Calculations on NbMoCo$_{6}$ (P$\bar{6}$m2) with SevenNet-l3i5 (machine-learned potential) yield a lowest optical-branch frequency at the BZ center (negative for an imaginary mode) of 85.51 cm-1.

With DFT (PBEsol), we obtain for a freestanding sheet of GaS a lowest optical-branch frequency at the BZ center (negative for an imaginary mode) of 67.51 cm-1.